We ran r2SCAN ΔSCF on r2SCAN+rVV10 geometries on an Al atom (in AlCl2; bonded to 2 Cl, and to Si of the surface) of the adsorbed product of the step Si-H* + AlCl3 → Si-AlCl2* + HCl on H-covered Si(100)-p(2×1) with all dimers doubly occupied (one H per dimer Si) (surface coverage 0.85 nm⁻²) (remark: not checked against measurements; the product may have lower forms) and found that its Al 2p3/2 binding energy shift relative to Al bonded to 3 Cl in gas-phase AlCl3 is -3.26 eV, its Al 2p3/2 XPS shift due to initial-state effects, relative to Al with 3 bonded Cl neighbors in AlCl3 vapor is -0.94 eV and its final-state component ΔE_final of the Al 2p3/2 shift from Al bonded to 3 Cl in AlCl3 gas is -2.32 eV. When the gas-phase ion-pair formation e⁻ + TeMe(SMe) → Te(SMe)⁻ + CH3⁺ + e⁻ is calculated with ωB97M-V//ωB97X-D3(BJ) (remark: not checked against measurements), the Eth (thermochemical, 0 K) is 9.95 eV. When the reactant-complex minimum on the gas-phase potential energy surface for the protolysis NbCl5 + HN(CH3)2 → Nb(N(CH3)2)Cl4 + HCl (in the singlet electronic state) is calculated with ωB97M-V//ωB97X-D3(BJ) (remark: not checked against measurements), the H − H(separated reactants) at 298 K is -122.8 kJ mol⁻¹. We ran DFT-r2SCAN on the hcp Ru(0001) / CsCl-type ScAl(110) junction (listed from the bottom up, matched at 10:4 surface cells, strained by up to 0.9%, each crystal's close-packed rows turned from the last one's by 6°) (remark: this method missed its lab check; an idealized interface) and found that its Wad (ScAl on Ru) is 4.12 J m⁻². When the decomposition of surface-bound CH2CHCH(CH2)O to surface-bound CH2CH(O)CHCH and hydrogen adatom on Mo(110) is calculated with optB88-vdW//rev-vdW-DF2 (remark: the same calculation in rev-vdW-DF2 missed its lab check), the Ea from the adsorbed reactant is 0.48 eV. We ran LAK on r2SCAN geometries on an H atom (neighbours In at 1.75 Å (which has 5 O); nearest O at 2.59 and 2.74 Å) at interstitial H (charge -1; as H on metal; nearest metals In at 1.7 Å, Ga at 2.7 Å, Zn at 3.0 Å, Zn at 3.3 Å and Ga at 3.5 Å) in a-InGaZnO4 (low density, 5.24 g/cc) (remark: such values missed their lab check, which had only other elements; a learned potential made the glass; usually not the lowest form at this charge) and found that its ²H NMR quadrupolar coupling parameter C_Q is 0.060 MHz and its EFG tensor asymmetry is 0.06. We ran transition-state theory on r2SCAN+rVV10 on the reaction NMe3 → C3H9N* (in which the surface's N-Si bond parts; NMe3 = trimethylamine) on a-Si3N4 with an areal density of 4.3 per nm² for NH2 and 4.3 per nm² for NH (1.16 nm² supercell, gas pressure 10 Pa) (remark: this method missed its lab check on sticking probabilities; its edge-sharing tetrahedra may be unusually reactive; one patch of a glass that a learned potential made; other bonds change too; the slab has a lower form) and found that its log10 of the back-reaction rate constant in s⁻¹ at 250 °C is 2.0. We ran ωB97M-V/SMD//B3LYP-D4 on hydrolysis of Si(OSiH3)(OH)2–OSiH3 (a cluster mimicking SiO2) at the Si–O bond promoted by NH3(aq) (with 3 extra explicit water molecules and 1 M etchant, via an associative route) (remark: this method missed its lab check) and found that its gas-phase electronic component of the free-energy barrier at 25 °C is -11.8 kJ mol⁻¹, its continuum solvation contribution to ΔG‡ at 25 °C is -4.5 kJ mol⁻¹, its zero-point correction to the Gibbs free energy barrier at 25 °C is 18.8 kJ mol⁻¹, its ΔH_therm contribution to ΔG‡(25 °C) is -6.8 kJ mol⁻¹ and its entropic component of the activation free energy (−TΔS, 25 °C) is 71.9 kJ mol⁻¹. We ran r2SCAN+rVV10 on single molybdenum atom on free-standing graphene with a divacancy whose 4 rim atoms alternate N, O, N, ... (remark: this method missed its lab check; a lower state that displaces an atom of the sheet isn't counted) and found that its E_bind at the most favourable binding site, free-atom reference, positive when bound is 4.04 eV, its adsorption energy at the most stable site relative to bulk Mo, negative if more stable than the bulk is 1.95 eV and its lowest-energy-site energy with respect to an adatom on the pristine monolayer is -3.74 eV. When the reaction O-[C3H9Si]* + WCl5 → O-WCl4* + [C3H9Si]Cl at a full inhibitor layer of (dimethylamino)trimethylsilane (bound by SiMe3(NMe2) + H* → SiC3H9* + C2H7N; 2.7 per nm²) on amorphous Al2O3 with 7.2×10¹⁴ OH/cm² (in-plane cell area 1.11 nm²) is calculated with r2SCAN+rVV10 (remark: not checked against measurements; one patch of a glass that a learned potential made; the slab has a lower form), the ETS relative to the separated reactants is 0.60 eV, the barrier height measured from the adsorbed state is 1.28 eV, the reaction energy to the adsorbed products, relative to the separated reactants is -1.02 eV and the E(separated products) − E(separated reactants) is -0.74 eV. We ran HSE06 (relaxed in HSE06) on N on O's site in amorphous In-Ga-Zn oxide (In:Ga:Zn = 3:2:1) (at an O site originally bonded to Ga at 1.87 Å, Zn at 2.04 Å, Zn at 2.09 Å, In at 2.10 Å) (remark: a learned potential made the glass; not checked against measurements, and a related check on crystals missed; one site in one model; includes a lasting rearrangement of the glass) and found that its (+/0) defect level below the bottom of the conduction band is 1.09 eV, its (+/-) defect level above the top of the valence band is 1.46 eV and its (+/0) defect level above the top of the valence band is 1.51 eV. We ran HSE06 on r2SCAN+rVV10 geometries on 2L WSe2 (3R, AbA/BcB) (ε_biaxial = +2%, registry given bottom first, anions in caps) (remark: not checked against measurements) and found that its calculated Eg is 1.4 eV.